Calculated properties

formula & case & method & remark & binding energy of the Mo 3d5/2 photoemission line (zero at the Fermi level, calibrated using one measured line) [eV] & ΔBE(Mo 3d5/2) vs. the substrate peak [eV] \\
\hline
bare Mo(110) surface & surface Mo atom (bonded to 10 Mo, and to Ti of the adsorbate; level with the adsorbate-free surface's top heavy atom; one of 2 alike) beside the adsorbed product of the step TiCl2* → TiCl* + Cl* (earlier: TiCl4 dissociates at its bond to Cl, then the fragment gives Cl to the face), coverage 0.89 per nm² & RPBE ΔSCF on r2SCAN+rVV10 geometries & its lab check passed, but had no case like this; the product may have lower forms & 227.50 & -0.39 \\